Computed values

crystal & symmetry & case & method & remark & result \\
\hline
amorphous indium gallium zinc oxide with an atomic ratio of In:Ga:Zn = 5:1:6 & - & O atom (bonded to 1 Ga and 2 Zn; 3.28 Å from the defect) at an O vacancy (charge 0; the missing O was bonded to 3 In and 1 Zn; nearest metals In at 1.5 Å, Zn at 1.8 Å, In at 2.3 Å, In at 2.9 Å and Zn at 3.3 Å) & HSE06 on r²SCAN geometries & such values missed their lab check; a learned potential made the glass; the sign means little, as η is near 1 & oxygen-17 quadrupolar coupling C_Q -4.39 MHz \\
SrAg2Ge2 & No. 139 & - & r²SCAN with spin–orbit coupling + Boltzmann transport & the same calculation in r2SCAN missed its lab check & electrical resistivity due to phonon scattering at 373 K, current along a 20.2 uOhm cm; ρ_ph along the c axis at 373 K 11.7 uOhm cm; direction-averaged phonon-limited resistivity at 373 K 16.3 uOhm cm \\
bare Ge(100) in the p(2×2) buckled-dimer reconstruction & - & reaction PCl3 → PCl2* + Cl*, lateral cell area 1.28 nm², under 10 Pa of gas & transition-state theory on optB88-vdW//r²SCAN+rVV10 & r2SCAN+rVV10 missed its lab check on sticking probabilities; a lower path may exist & activation energy for reaction out of the adsorbed state from the Arrhenius equation at 250 °C 0.15 eV; log k (base 10, k in s⁻¹) for the surface reaction from the adsorbed state at 250 °C 11.5; log10 of the back-reaction rate constant in s⁻¹ at 250 °C -1.4; log10(forward TOF / s⁻¹) at 250 °C, without the back reaction 4.3 \\
Li2MgIn & No. 225 & (110) surface orientation, in-plane transport direction orthogonal to [1-10], no grain boundaries, purely diffuse surface scattering & r²SCAN + a Boltzmann size-effect model & not checked against measurements; its bulk resistivity comes from a calculation that missed its lab check & ρ_film (5 nm, 295 K) 17.2 uOhm cm; ρ_film (10 nm, 295 K) 13.2 uOhm cm; ρ_film (20 nm, 295 K) 11.0 uOhm cm \\
reaction Al(acac)Cl2* → Al(acac)Cl* + Cl* on Al-terminated θ-CuAl2(001) & - & acac: acetylacetonate & harmonic transition-state theory on optB88-vdW//rev-vdW-DF2 & the same calculation in rev-vdW-DF2 missed its lab check on barriers; the surface itself rearranges & base-10 logarithm of the per-site reverse rate constant in s⁻¹ at 300 °C and unit coverages 8.6 \\
dissociation step *SiH3OH → *SiH3 + *OH on the (110) facet of W & - & - & r²SCAN+rVV10//rev-vdW-DF2 & the same calculation in rev-vdW-DF2 missed its lab check; it probably has a faster way to split & E_TS − E_IS, with the adsorbed reactant as initial state 0.64 eV; E_TS relative to the gas-phase reactant -2.69 eV \\
beta-Si3N4 & - & interstitial Ta atom, charge -2, spin 1/2, about C1 symmetry, nucleus: N with 3 Si at 1.73 to 1.74 Å, 3.4 Å from the atom with the most spin & PBEsol on HSE06 geometries & a lower, rearranged state exists & isotropic hyperfine parameter A_iso of ¹⁴N 3.14 MHz; nitrogen-14 anisotropic hyperfine parameter (A∥ − a)/2 0.61 MHz; e²Qq/h (¹⁴N) -2.22 MHz; Voronoi atomic spin population ρ 0.025 electrons \\
amorphous InGaZnO4 of low density (5.53 g/cm³) & - & Zn atom (bonded to 4 O; 3.78 Å from the defect) at an O vacancy holding one H (charge -1; as H on metal; the missing O was bonded to 1 In and 2 Ga; nearest metals Ga at 1.6 Å, In at 2.1 Å, Ga at 2.5 Å, Zn at 3.4 Å and In at 3.5 Å) & LAK on r²SCAN geometries & such values missed their lab check; a learned potential made the glass; metals trap two of the electrons, and in HSE06 such forms are almost never as stable as charge +1; includes a lasting rearrangement of the glass & C_Q(⁶⁷Zn) 18.3 MHz \\
gas-phase reaction In(OMe) → In + OMe & - & - & PBE0-D3(BJ) & - & In-O bond distance to the departing ligand in the reactant complex 2.004 angstrom; total WMBO to the leaving ligand 0.88; inverse compliance constant of the breaking bond 215 N/m; Bader fragment charge of the leaving ligand before dissociation -0.71 e; non-ZPE-corrected dissociation energy to fragments in their unrelaxed geometries 344 kJ/mol \\
O impurity at the fcc Cu Σ9 (221)[1-10] symmetric tilt GB & - & interstitial solute, 2.61×10¹⁴ atoms/cm² & PBEsol + Landauer transport & the same calculation in r2SCAN missed its lab check on pure metals' clean boundaries & impurity-induced excess boundary resistance (resistance × area) 0.27 fΩ m²; AR 0.516 fΩ m²; average probability of electron reflection 37.0 %; Landauer G/A 0.7182 ×10¹⁵ S/m² \\
one chlorine atom introduced into the amorphous Ti35Si22N43 structure & - & zero-point energy omitted, average of the model structures & RPBE on rescaled r²SCAN geometries & not checked against measurements; a most stable site has a host atom moved to another place, and a lower one may have been missed; the glass itself settled at a site, which makes this unsure; a learned potential made the glass & energy of solution per solute atom at the most favorable site with respect to gas-phase Cl2 -0.92 eV \\
beta-YF3 & - & Sn replacing Y & DD-RSH-CAM & the carriers may be the host's own; a charge may not be stable; this method missed its lab check & lower end of the stable charge-state range -3 e \\
an isolated pair of neutral Ni and Cs atoms & - & lowest electronic state found, relative to the separate atoms & scalar-relativistic LDA & not checked against measurements & interatomic potential energy U(r) at r = 0.7 Å 702.8 eV; interatomic potential energy U(r) at r = 0.8 Å 419.6 eV; interatomic potential energy U(r) at r = 0.9 Å 249.9 eV; interatomic potential energy U(r) at r = 1 Å 150.0 eV; interatomic potential energy U(r) at r = 1.1 Å 91.23 eV; interatomic potential energy U(r) at r = 1.2 Å 55.97 eV \\
Si(100) (2×1) reconstructed surface with every dimer atom capped by one H & - & reaction Hacac → C5H8O2* (in which the surface's Si-Si bond parts; Hacac = acetylacetone (enol)), lateral cell area 1.18 nm², under 10 Pa of gas & transition-state theory on r²SCAN+rVV10 & this method missed its lab check on sticking probabilities; with estimated vibrations & log10 of the first-order pre-exponential factor for reaction of the adsorbed species in s⁻¹ at 250 °C 11.9; log k (base 10, k in s⁻¹) for the surface reaction from the adsorbed state at 250 °C -2.0 \\
pre-reaction complex of the gas-phase oxidative addition Ni(CO)3 + H2O → NiH(OH)(CO)3 & - & 2S+1 = 1 & PBE0-D3(BJ)//ωB97X-D3(BJ) & not checked against measurements & enthalpy relative to the separated reactants at 298 K -18.3 kJ/mol \\
the reaction RuCp2* → Ru(Cp)* + (Cp)* on Ru(0001) precovered with 5.0 O per nm² & - & 1.59 nm² cell & harmonic transition-state theory on r²SCAN+rVV10//rev-vdW-DF2 & the same calculation in rev-vdW-DF2 missed its lab check on clean surfaces' barriers; DFT didn't follow the whole path; may be too fast, as any rise to the separated fragments isn't counted & log10(k_f/s⁻¹) at 200 °C -2.3; log10(k_f/s⁻¹) at 300 °C 0.2; log10(k_f/s⁻¹) at 400 °C 2.0; log10 of the reactive sticking coefficient at 300 °C, neglecting site blocking by the layer -4.9 \\
clean Si(001)-(2×1) surface with a nearby Sn atom in the nearest equivalent top site without a bond to the reaction site & - & reaction SiH4(g) → SiH3* + H* (dissociative adsorption) at the two atoms of one dimer (bare Si and bare Si), 2.36 nm² surface cell & r²SCAN+rVV10 & this method missed its lab check on barriers & E_a (relative to the adsorbed state) 0.24 eV; energy of the transition state above the separated reactants -0.13 eV; activation energy of the reverse reaction 2.08 eV; overall activation energy, largest rise from any state to a later one 0.24 eV \\
the reaction MoO(NH)Cl4* → MoO(NH)Cl3* + Cl* on Mo/N-terminated β-Mo2N(001) & - & - & harmonic transition-state theory on RPBE//rev-vdW-DF2 & - & log10(k_f/s⁻¹) at 200 °C 11.7; log10(k_f/s⁻¹) at 300 °C 11.9; log10(k_f/s⁻¹) at 400 °C 12.0; base-10 logarithm of the per-site reverse rate constant in s⁻¹ at 300 °C and unit coverages -14.5 \\
SiOC(CH3)(CHC(CH3)(O)) adsorbed on Ir(211) & - & - & rev-vdW-DF2 & this method missed its lab check & E_form using CH4, H2O, SiH4 and H2 gases as references 0.51 eV \\
gas-phase silylation WH2Cp2 + Si2H6 → WH(SiH3)Cp2 + SiH4 & - & - & ωB97X-D3(BJ) & - & Δ_rS(298 K, 1 bar) -18.5 J/(mol K); zero-point energy difference (products minus reactants) 0.5 kJ/mol \\
gas-phase dissociative electron attachment e⁻ + AsMe2(NCO) → AsMe(NCO)⁻ + CH3 & - & - & B2GP-PLYP-D3(BJ)//ωB97X-D3(BJ) & not checked against measurements & minimum energy thermochemically required for the reaction at 0 K 1.33 eV \\
gas-phase dissociation SbCl2(SMe)⁺ → SbCl(SMe) + Cl⁺ & - & - & ωB97M-V//ωB97X-D3(BJ) & not checked against measurements & dissociation energy at 0 K 7.37 eV \\
B3-type GaN with Gd at 8.33% cation-site occupancy & - & no applied stress, one SQS realization with cell contents Ga44Gd4N48 & r2SCAN & not checked against measurements & a lattice parameter 4.567 angstrom \\
4H-SiC & - & Cu replacing Si, at a hexagonal (h) Si lattice site, total spin moment 2 μB in the -1 charge state and 1 μB in the -2 charge state & HISS & such values missed their lab check & vertical photoluminescence energy for electron capture at charge -1 1.29 eV; E_abs for electron photoemission to the conduction band from q = -2 (vertical) 1.90 eV; vertical emission energy for radiative hole capture at charge state -2 1.78 eV; vertical optical ionization energy, hole to the valence band, initial charge state -1 2.39 eV \\